At the DFT-PBEsol level, the (11-20) facet of CsReCl6 (cesium rhenium chloride) (R-3, No. 148) (4.7 Å thin film) shows an electron affinity of 5.92 eV.
According to r2SCAN+SOC, the (11-20) surface of YbZn2As2 (P-3m1) (4.1 Å film) has an electron affinity of 3.10 eV.
At the vdW-DF3-opt2 level, the (010) facet of Ca6SeTe5 (C2/m, No. 12) (19.8 Å thin film) shows an electron affinity of 3.29 eV.
According to DFT-PBEsol, the (110) surface of half-Heusler ScNiBi (F-43m) (8.7 Å film) has an electron affinity of 3.76 eV.
At the EV93 level, the (010) surface of B4PAs2Sb (Cm) (6.8 Å film) shows an electron affinity of 4.36 eV.
According to SG4, the (001) facet of Ba2MgO3 (barium magnesium oxide) (C2/c, No. 15) (18.7 Å thin film) has an electron affinity of 1.24 eV.
According to DFT-r2SCAN, the (10-11) surface of ilmenite-type ZnGeO3 (R-3) (12.4 Å film) has an electron affinity of 4.94 eV.
According to DFT-HSE06, the (010) surface of CsNa2F3 (Immm) (4.6 Å film) has an electron affinity of 0.81 eV.
At the DFT-r2SCAN level, the (11-20) surface of AlBiS2 (R-3m) (5.2 Å film) shows an electron affinity of 4.93 eV.
According to r2SCAN+rVV10, the (100) facet of ordered Hg0.4Zn0.6S (Imm2, No. 44) (7.8 Å thin film) has an electron affinity of 4.28 eV.
At the DFT-r2SCAN level, the (110) facet of Ag5Te2Se (C2/c, No. 15) (8.7 Å thin film) shows an electron affinity of 5.30 eV.
At the DFT-r2SCAN level, the (100) facet of ordered Hg0.4Zn0.6Se (Imm2, No. 44) (8.2 Å thin film) shows an electron affinity of 4.27 eV.
According to MS0, the (101) facet of SrHF (strontium hydride fluoride) (P4/nmm, No. 129) (13.3 Å thin film) has an electron affinity of 1.24 eV.
According to DFT-PBEsol, a (100) film of Tl2HSBr (about 12 Å thick (on the ordered crystal's own axes), with K for the outermost Tl) has an electron affinity of 2.68 eV.
At the DFT-PBEsol level, the (100) facet of Cs2GeF2Cl4 (I4/mmm, No. 139) (10.5 Å thin film) shows an electron affinity of 3.72 eV.
At the DFT-HSE06 level, the (110) facet of Fr3IrF6 (francium iridium fluoride) (Fm-3m, No. 225) (10.2 Å thin film) shows an electron affinity of 1.76 eV.